First-principles data

* Sc4N3F3 (C2), +1% uniaxial strain along [100]: GGA-PBE conduction-band effective mass 1.87 mₑ
* LiCuIn2Se4 (I-4), -1.5% biaxial strain in the (001) plane, other dimensions held: GGA-PBEsol conduction-band effective mass 0.08 mₑ
* Cs2AgBiBr6 (Fm-3m), -0.75% uniaxial strain along [111]: GGA-PBEsol (remark: doubtful) conduction-band effective mass 0.28 mₑ
* tetragonal AlTaO4 (aluminum orthotantalate) (P-4m2), under 4 GPa: r²SCAN (remark: doubtful) conduction-band effective mass 0.87 mₑ